Calculated properties

r²SCAN+rVV10 gives Tl2InAlP4 [I-4] a net magnetization of 0.00 μ_B/atom.